DFT results

Q: What does r²SCAN-D4/SMD//B3LYP-D4 give for aqueous-phase scission of the silicon–oxygen bond in Si(OSiH3)F2-OSiH3 (a molecular model for SiO2) by the F⁻ ion (6 additional explicit water molecules, 1 M etchant, associative mechanism) (remark: this method missed its lab check)?
A: The TS4 Gibbs energy ΔG referenced to the separate reactants at 25 °C (transfer of hydrogen) is 9.9 kJ/mol, the G(INT4, adduct) − G(separated reactants) at 25 °C is 15.4 kJ/mol, the ΔG of TS5 (Si–O cleavage) vs. separated reactants at 25 °C is 20.8 kJ/mol and the Gibbs free energy of the product complex relative to the separated reactants at 25 °C is -11.4 kJ/mol.

Task: estimate the PBE0-D3(BJ)/SMD//B3LYP-D4 result for acidic hydrolytic cleavage of the Ge-O bond joining GeF3 and OSi(OH)3 by H3O⁺ in aqueous solution, as a cluster model of germanium silicate (3 additional explicit water molecules, 1 M etchant, associative mechanism) (remark: this method missed its lab check).
Answer: Gibbs free energy of TS4 relative to the separated reactants (Ge-O cleavage, 2 H transfers) at 25 °C 26.9 kJ/mol and Gibbs free energy of the product complex relative to the separated reactants at 25 °C 1.2 kJ/mol

Task: estimate the r²SCAN-D4/SMD//B3LYP-D4 result for the aqueous cleavage of the Si-N bond of SiF3-NHSiH3 (a cluster model of silicon nitride) by water (helped by H2SO4) (3 further explicit waters, etchant at 1 mol/L, its parts already together, associative path) (remark: this method missed its lab check).
Answer: G_rel of TS4 (Si-O scission, H transfer, T = 25 °C, isolated reactants as zero) 7.8 kJ/mol and G(INT4, adduct) − G(separated reactants) at 25 °C -18.1 kJ/mol

Q: What does ωB97M-V/C-PCM//B3LYP-D4 give for the aqueous cleavage of the Ge-O bond of Ge(OH)3-OSiH3 (a cluster model of SiGe's oxide) by oxalic acid (3 additional explicit water molecules, 1 M etchant, associative mechanism) (remark: this method missed its lab check; in ωB97M-V/SMD it lies below a neighboring minimum, so is no barrier from that side)?
A: The TS4 Gibbs energy ΔG referenced to the separate reactants at 25 °C (transfer of hydrogen) is 14.1 kJ/mol and the ΔG of the sixth saddle point relative to separated reactants, transfer of H, 25 °C is 35.0 kJ/mol.